First-principles data

Crystal; Symmetry; System; Method; Remark; Result
rock-salt RbBr; -; ε_biax = -1.5% in the (110) plane; DFT-LDA; -; "hole mass (harmonic mean over directions) 1.151 m_e; energy relative to the unstrained cell 1.657 meV/atom; mean in-plane stress, positive in tension -0.487 GPa"
CoNiSi4; R-3m; -; DFT (r2SCAN); -; energy of formation -0.42 eV per atom
AlB5P6; Amm2; pressure: 1.5 GPa; GFN1-xTB (tight binding); -; calculated band gap 0.00 eV
SnGe4Si; Imm2; -; hybrid DFT (HSE06); -; calculated band gap 0.55 eV
Fe2As; P4/nmm; -; PET-OMat-S (machine-learned potential); -; energy of formation -0.07 eV per atom
PbGeSe2; P4/mmm; at the lattice parameters of CdPbSe2; DFT (PBE); -; "mean distance to the nearest neighbour 2.990 Å; mean distance from the Ge site to its 6 nearest neighbours 2.993 Å"
Mg3Mn3B4O12; R3; -; PBE+U; -; net moment 0.23 μB per atom
TiPtS4; P2/m; -; PBE+D3(BJ); -; lowest optical phonon at the zone centre (negative if imaginary) -204.7 cm⁻¹
Si3Ge2C3; Cmm2; ε_biax = +1.5% in the (001) plane; DFT (PBE); -; "lattice constant a 6.793 Å; lattice constant b 6.905 Å; lattice constant c 4.716 Å; density 3.986 g/cm³; mean distance to the nearest neighbour 2.035 Å; shortest distance from C to its first shell of neighbours 1.971 Å"
Ga4Te2SeS; -; two-dimensional structure, ε_biax = +1.2% in plane; HSE06@PBE; -; calculated band gap 2.19 eV
VTe2; -; two-dimensional structure, in-plane uniaxial ε = +2.25%, ⊥ shortest lattice translation; DFT-LDA; -; work function 4.94 eV
LiMnNbO4; P4322; -; HSE03; not the ground state; calculated band gap 3.03 eV
hexagonal BaCoO3; -; ε_biax = -1% in the (0001) plane; DFT (PBEsol); -; strain normal to the (0001) plane 0.286 %
CrFeTe2; P-3m1; -; DFT (PBE); -; "density of states within about 0.2 eV of the Fermi level 0.454 states/eV per atom; mean Fermi velocity 3.966 10⁵ m/s; spin polarisation near the Fermi level 74.07 %; largest spin moment on one atom 2.996 μB"
Fe3CoPt3; Cm; -; EAM (force field); -; volume 12.4 Å³ per atom
Hf4ZnSi; I422; uniaxially strained by +2% along [110]; DFT (PBE); -; "lattice constant a 6.667 Å; lattice constant c 5.223 Å; density 11.55 g/cm³; mean distance to the nearest neighbour 2.764 Å; shortest distance from Zn to its first shell of neighbours 2.611 Å; longest distance from Zn to its first shell of neighbours 2.857 Å"
TiNbCu3; I4mm; -; DFT (PBEsol); -; energy of formation 0.02 eV per atom
Mg3Sn; P63/mmc; -; DFT (PBEsol); -; lowest optical phonon at the zone centre (negative if imaginary) 78.40 cm⁻¹
CdSnO2; P4/nmm; -; r2SCAN+rVV10; -; mean electron mass 0.45 electron masses
Ag2CuAl9; P4/mmm; ε_biax = +2.4% in the (001) plane; DFT-LDA; -; density of states within about 0.4 eV of the Fermi level 0.363 states/eV per atom
SnZnTe2; P-6m2; -; DFT-LDA; -; volume 33.1 Å³ per atom
AlIn3O6; R32; R3 ordering, 38% unlike pairs; revTPSS; doubtful: it includes the strain energy of another functional's geometry; energy of formation -1.92 eV per atom
BaCaTi2O6; I4mm; at the lattice parameters of BaSrTi2O6; optB86b-vdW; doubtful; hole mass (harmonic mean over directions) 1.296 m_e
Sb2S2Te; I4/mmm; pressure: 8 GPa; PBE+D3(BJ); doubtful; density of states within about 0.2 eV of the Fermi level 0.104 states/eV per atom